Simulation summary

Compound	Symmetry	System	Functional	Remark	Result
wurtzite AlN	P63mc	Ga on Al's site next to Ge on Al's site, charge -1	DFT (r2SCAN)	such values missed their lab check	N 1s E$_B$(defective) − E$_B$(pristine) in the initial-state picture for an atom 1.2 Å from the defect centre -0.09 eV; nitrogen 1s initial-state core-level shift (CLS) in binding energy with respect to the pristine crystal, for the one atom with the lower value among 2 inequivalent types 2.5 Å from the center of the defect -0.31 eV; nitrogen 1s initial-state chemical shift in binding energy, referenced to the perfect lattice and averaged over the 2 atoms in the higher-valued of 2 distinct sets lying 2.5 Å from the centre of the defect -0.12 eV; N 1s E$_B$(defective) − E$_B$(pristine) in the initial-state picture for an atom 3.2 Å from the defect centre -1.92 eV; nitrogen 1s initial-state core-level shift (CLS) in binding energy with respect to the pristine crystal, for the one atom with the lower value among 2 inequivalent types 3.4 Å from the center of the defect -0.28 eV; initial-state chemical shift of the nitrogen 1s binding energy, referenced to the perfect lattice, for the atom with the higher value of 2 distinct kinds lying 3.4 Å from the centre of the defect -0.12 eV
α-GaN	-	vacancy–calcium complex (VN–CaGa), charge state +2	DFT (r2SCAN)	such values missed their lab check	initial-state N 1s core-level binding energy shift relative to the pristine crystal, averaged over 2 atoms at 2.7 Å from the defect center (lower value of 2 inequivalent site types at that distance) -0.28 eV; initial-state chemical shift of the nitrogen 1s binding energy, referenced to the perfect lattice, for the atom with the higher value of 2 distinct kinds lying 2.7 Å from the centre of the defect -0.21 eV; N 1s E$_B$(defective) − E$_B$(pristine) in the initial-state picture for an atom 3.0 Å from the defect centre 1.15 eV; initial-state N 1s core-level shift (CLS) in binding energy vs. pristine bulk, mean over 4 atoms 3.3 Å from the defect centre 1.19 eV; N 1s E$_B$(defective) − E$_B$(pristine) in the initial-state picture for an atom 3.9 Å from the defect centre 1.18 eV